r²SCAN+rVV10 shifted to the HSE06 gap run on cubic elpasolite Cs₂KEuCl₆ finished: refractive index at long wavelengths = 1.60, electronic permittivity = 2.57, refractive index at 589 nm = 1.64, Abbe number = 15, onset of direct absorption at 1 per μm = 2.80 eV, calculated onset above band gap = 0.05 eV
r²SCAN shifted to the HSE06 gap run on NaBa3RuO6 (R-3c) finished: refractive index at long wavelengths = 2.12, electronic permittivity = 4.51, refractive index at 589 nm = 2.23, birefringence at long wavelengths = 0.004, birefringence at 589 nm = 0.012, Abbe number = 10
r²SCAN shifted to the HSE06 gap run on Rb₃Cd₂SnF₉ (P-3m1) finished: refractive index at long wavelengths = 1.62, electronic permittivity = 2.61, refractive index at 589 nm = 1.65, birefringence at long wavelengths = 0.004, birefringence at 589 nm = 0.004, Abbe number = 21
r²SCAN+U shifted to the HSE06 gap run on Li₂Mn₃GaO₈ (C2/m) finished: refractive index at long wavelengths = 2.17, electronic permittivity = 4.69, refractive index at 589 nm = 2.26, birefringence at long wavelengths = 0.148, birefringence at 589 nm = 0.176, onset of direct absorption at 1 per μm = 2.74 eV
r²SCAN+rVV10 shifted to the HSE06 gap run on YBi3S6 (P21/m) finished: refractive index at long wavelengths = 3.11, electronic permittivity = 9.68, refractive index at 589 nm = 3.60, birefringence at long wavelengths = 0.041, birefringence at 589 nm = 0.098, onset of direct absorption at 1 per μm = 2.14 eV
r²SCAN shifted to the HSE06 gap run on SrTiO₃ (strontium titanium trioxide) (P2₁/m) finished: refractive index at long wavelengths = 1.82, electronic permittivity = 3.31, refractive index at 589 nm = 1.85, birefringence at long wavelengths = 0.117, birefringence at 589 nm = 0.124, Abbe number = 36; vs measured: SrTiO3 (Pm-3m): refractive index = 2.49 (average index); SrTiO3 (perovskite, Pm-3m): electronic permittivity = 5.2; SrTiO3 (phase not stated): size of the birefringence = 0.001 (single crystal, 99% 18O-substituted, ferroelectric, approximate low-temperature maximum, zero field, rotating analyzer)
r²SCAN+rVV10 shifted to the HSE06 gap run on Na₃DyBi₂Se₆ (C2/m) finished: refractive index at long wavelengths = 2.86, electronic permittivity = 8.21, refractive index at 589 nm = 3.24, birefringence at long wavelengths = 0.237, birefringence at 589 nm = 0.375, onset of direct absorption at 1 per μm = 2.89 eV
r²SCAN+rVV10 shifted to the HSE06 gap run on C₁₆H₂₁N₃ (Cc) finished: refractive index at long wavelengths = 1.69, electronic permittivity = 2.85, refractive index at 589 nm = 1.72, birefringence at long wavelengths = 0.089, birefringence at 589 nm = 0.098, Abbe number = 32
r²SCAN+rVV10 shifted to the HSE06 gap run on C2H7N3S (P21/c) finished: refractive index at long wavelengths = 1.78, electronic permittivity = 3.15, refractive index at 589 nm = 1.81, birefringence at long wavelengths = 0.233, birefringence at 589 nm = 0.259, Abbe number = 29
r²SCAN+rVV10 shifted to the HSE06 gap run on C₁₀H₁₀BaO₈S₂ (C2/c) finished: refractive index at long wavelengths = 1.80, electronic permittivity = 3.23, refractive index at 589 nm = 1.86, birefringence at long wavelengths = 0.131, birefringence at 589 nm = 0.162, Abbe number = 17
r²SCAN shifted to the HSE06 gap run on Heusler compound Ru₂CrSi finished: refractive index at long wavelengths = 5.23, electronic permittivity = 27.4, refractive index at 589 nm = 6.25, onset of direct absorption at 1 per μm = 1.17 eV, calculated onset above band gap = 0.60 eV, onset of direct absorption at 10 per μm = 1.48 eV
r²SCAN shifted to the HSE06 gap run on RbNpF₆ (R-3) finished: refractive index at long wavelengths = 1.54, electronic permittivity = 2.38, refractive index at 589 nm = 1.56, birefringence at long wavelengths = 0.030, birefringence at 589 nm = 0.031, Abbe number = 56
r²SCAN+U shifted to the HSE06 gap run on Y₂Cr₂O₇ (C2/m) finished: refractive index at long wavelengths = 1.99, electronic permittivity = 3.95, refractive index at 589 nm = 2.05, birefringence at long wavelengths = 0.076, birefringence at 589 nm = 0.103, Abbe number = 20
r²SCAN shifted to the HSE06 gap + SOC run on K₃AcU₂O₉ (P-3m1) finished: refractive index at long wavelengths = 1.94, electronic permittivity = 3.77, refractive index at 589 nm = 1.99, birefringence at long wavelengths = 0.004, birefringence at 589 nm = 0.004, Abbe number = 24
r²SCAN shifted to the HSE06 gap run on Sr2FeN2 (C2/m) finished: refractive index at long wavelengths = 2.61, electronic permittivity = 6.84, refractive index at 589 nm = 3.05, birefringence at long wavelengths = 0.402, birefringence at 589 nm = 0.345, onset of direct absorption at 1 per μm = 1.70 eV
r²SCAN+rVV10 shifted to the HSE06 gap run on CsGdCdS₃ (Cmcm) finished: refractive index at long wavelengths = 2.18, electronic permittivity = 4.74, refractive index at 589 nm = 2.27, birefringence at long wavelengths = 0.105, birefringence at 589 nm = 0.127, Abbe number = 17